According to r2SCAN, BaTe₂O₆ (space group Cmcm) has an rms atomic displacement of barium per Cartesian direction at 298 K of 0.122 Å, an rms atomic displacement of tellurium per Cartesian direction at 298 K of 0.070 Å and an rms atomic displacement of oxygen per Cartesian direction at 298 K of 0.102 Å.
According to r2SCAN, ThOs₂Si₂ (space group I4/mmm) has an rms atomic displacement of thorium per Cartesian direction at 298 K of 0.070 Å, an rms atomic displacement of osmium per Cartesian direction at 298 K of 0.055 Å and an rms atomic displacement of silicon per Cartesian direction at 298 K of 0.063 Å.